Ruddlesden-Popper Sr4Hf3O10, (001) film at 0% biaxial strain, space group P21/c
functional: HSE06 on r2SCAN+rVV10 geometries
remark: not checked against measurements; the Ruddlesden-Popper cell can't hold tilts that may lower it
calculated band gap: 5.8 eV

reconstructed clean β-Si3N4(0001), one impact of a neutral 15 eV Ar atom, incident along the normal, aimed at a point 0.1 Å from the middle of the widest gap between the top atoms, on a line that passes 0.24 Å from N 1.7 Å below the top and 1.54 Å from Si 1.9 Å below the top, slab at 0 K, at the moment of the greatest force on the projectile
functional: r2SCAN molecular dynamics
remark: one trajectory, not a mean
force F exerted on the projectile: 16.5 eV/Å
projectile–nearest N distance: 1.90 angstrom
height of the topmost host atom minus that of the projectile: 0.11 angstrom
projectile's kinetic energy: 6.51 eV

gaseous Si(vinyl)4, name: tetravinylsilane
functional: G0W0@ωB97X-D3(BJ)//ωB97X-D3(BJ)
binding energy of the occupied level numbered 1 from the HOMO, degenerate sets counted once: 9.9 eV
binding energy of the occupied level numbered 2 from the HOMO, degenerate sets counted once: 10.2 eV
binding energy of the occupied level numbered 3 from the HOMO, degenerate sets counted once: 11.2 eV
binding energy of the occupied level numbered 4 from the HOMO, degenerate sets counted once: 13.2 eV
binding energy of the occupied level numbered 5 from the HOMO, degenerate sets counted once: 14.0 eV
binding energy of the occupied level numbered 6 from the HOMO, degenerate sets counted once: 14.9 eV

solid Mo(iPr-guan)(NtBu)2Cl, molecular crystal, space group C2/c, 4 formula units per primitive cell, hypothetical packing copied from the W analogue
functional: rev-vdW-DF2
dens.: 1.287 g/cc
length of the unique-axis lattice vector: 9.479 angstrom

cubic GaAs, O-on-As substitution, net spin 0 μB at charge +1 and 1 μB at charge 0
functional: HSE06
remark: one charge is never the lowest (negative U); such barriers missed their lab check, and real ones can be far lower
classical e⁻ capture barrier (CCD curve crossing, q_initial = +1): 0.00 eV
Marcus barrier height for electron trapping at the defect with charge +1: 0.00 eV
Eb,p (classical, CC diagram, q = 0 before capture): 0.32 eV
Eb (Marcus), hole capture, q = 0: 0.30 eV

C [Fd-3m], Ge on C's site next to interstitial C, charge -1, spin 1/2, about Cs symmetry, nucleus: Ge with 5 C at 1.80 to 2.08 Å, part of the defect, 2.43 Å from the atom with the most spin
functional: HSE06
e²qQ/h of ⁷³Ge: 25.4 MHz
η: 0.67
spin density integrated over the atom's Voronoi cell: 0.003 electrons
p-projected spin magnetization within the atom's PAW sphere: 0.002 electrons

CO2* → CO* + O* on θ-CuAl2(101) (Al/Cu-terminated)
functional: harmonic transition-state theory on RPBE//rev-vdW-DF2
remark: the surface itself rearranges
log10 of the forward rate constant in s⁻¹ at 200 °C: 9.0
log10 of the forward rate constant in s⁻¹ at 300 °C: 9.8
log10 of the forward rate constant in s⁻¹ at 400 °C: 10.4
common logarithm of the rate constant of the back reaction in s⁻¹ per site, at 300 °C and unit coverages: 5.0
common logarithm of the reaction probability per molecule striking the surface from the gas at 300 °C: -7.6

Al vacancy near the interface of SiO2 on the polar faces of Al0.25Ga0.75N, 0.6 Å into the Al0.25Ga0.75N from interface 1, the metal face, (0001), of Al0.25Ga0.75N against SiO2, at a site bonded to 3 N + 1 O
functional: HSE06
remark: one site in one model; the defect moves or rebonds away from this site; includes a wider rearrangement of the stack; not converged with the cell's size; this method missed its lab check
trap energy ET − EV for the +3/+2 transition, with respect to the Al0.25Ga0.75N valence band: 1.16 eV
CTL (+3/+2) depth below the Al0.25Ga0.75N CBM: 2.56 eV
E(+3/+2) − EV, with EV of amorphous SiO2: 2.14 eV
trap depth below the conduction band of amorphous SiO2, +3/+2 transition: 5.34 eV

a Si vacancy with added 4 H near the interface of Si4O5N2 on Si(001), 3.4 Å into the Si from interface 1
functional: r2SCAN
remark: one site in one model; a nearby site is lower; a lower state of another sort isn't counted; not checked against measurements
binding energy w.r.t. 4 gas-phase H atoms (positive when bound), Fermi level at the conduction band edge of Si: 12.50 eV

4H-SiC [P63mc], vacant C site next to the H interstitial, on the hexagonal site of C, net spin 1 μB at charge +2 and 0 μB at charge +1, in a metastable form at charge +1
functional: r2SCAN
remark: one charge is never the lowest (negative U); other motions may carry the capture; such barriers missed their lab check, and real ones can be far lower
Marcus barrier height for electron trapping at the defect with charge +2: 0.91 eV

three-step thermal ALD of CoSi2 from successive exposures of Co/Si-terminated CoSi2(110) to (η⁵-C5H5)Co(CO)2, Si2Cl6 and H2, doses: 10 Pa for 2 s then 100 Pa for 10 s then 100 Pa for 10 s, with 5 s purges
functional: a mean-field microkinetic model on optB88-vdW//rev-vdW-DF2 (worse than guessing on published processes)
remark: this model missed its lab check; the precursor already loosens a ligand as it lands; the model has no sink for the precursor's carbon, so any that stays limits growth; no growth of CoSi2; that may be false, as this functional puts deposition too far uphill; not yet steady
net growth per cycle of cobalt at a deposition temperature of 100 °C: 0.015 atoms/nm²
net growth per cycle of silicon at a deposition temperature of 100 °C: 0.00 atoms/nm²

wurtzite GaN, Ca-on-Ga substitution next to a Mn-on-Ga substitution, charge 0, spin 3/2, about Cs symmetry, nucleus: Ca with 4 N at 2.21 to 2.29 Å, part of the defect, 3.17 Å from the atom with the most spin
functional: PBEsol on HSE06 geometries
⁴³Ca quadrupolar coupling constant CQ: -1.57 MHz
spin density integrated over the atom's Voronoi cell: 0.005 electrons